First-principles data

When V_Se⁰ in GaGeSe (space group No. 166) (in the selenium-rich limit) is calculated with r2SCANh, the defect formation energy is 3.5 eV. When Au on Ti's site in HfTi3O8 (space group P2/c) is calculated with r2SCAN, against HSE06's band edges, the defect's donor level, below the conduction-band bottom is 2.55 eV, the defect's acceptor level, above the valence-band top is 1.92 eV and the defect's deepest level, from the nearer band edge is 1.92 eV. When the (021) surface of Ba3Ag3Cd2 (space group Cmcm) is calculated with r2SCAN, the surface energy is 0.5 J/m². When Ba₅Nb₂O₁₀ (space group No. 36) is calculated with G0W0 with the Bethe-Salpeter equation (from r2SCAN), the calculated optical gap by G0W0 and the Bethe-Salpeter equation is 4.06 eV, the energy of the lowest direct exciton by G0W0 and the Bethe-Salpeter equation is 4.09 eV and the calculated binding energy of the exciton that the optical gap counts is 0.60 eV. When Ca₂Au₄Zn₃ (space group No. 64) is calculated with r2SCAN, the calculated band gap is 0.0 eV. When CO₂ (space group No. 167) is calculated with GW (G₀W₀@r2SCAN), the calculated band gap is 11.2 eV. When zinc-blende ZnS (space group F-43m) is calculated with HSE06 with spin-orbit coupling where it matters, averaged at 300 K, over all directions, the mean hole mass in HSE06 is 0.85 mₑ. In the lab, ZnS (F-43m) shows a hole mass of 0.59 m_e (zincblende, 300 K). We ran an optimally tuned hybrid (PBE-based) on Ag₂PbGeS₄ (space group No. 40) and found that its tuned share of exact exchange at short range is 22.3 % and its spread of the Wannier function that it's tuned on is 3.02 Å². We ran r2SCAN on full-Heusler Ni₂ZrGa and found that its density is 8.30 g/cm³, its energy above competing phases is 66 meV/atom, its cohesive energy is 5.00 eV/atom and its states at Fermi level is 0.80 per eV per atom. We ran r2SCAN+U on PbMg₂₄Zn₄Ni₃O₃₂ (space group No. 139) (remark: the magnetic order is undecided) and found that its net moment is 0.0 μB per atom. We ran r2SCANh on Sr₂₄HfSn₃O₃₂ (space group No. 221) and found that its net moment is 0.0 μB per atom. When the (111) Pr₂MgSb₄ surface (space group No. 115) is calculated with r2SCAN+rVV10, the work function is 4.3 eV.